Calculated properties

With LDA, we obtain for Sn3SiC4 in P-43m, #215 a B0 of 162 GPa.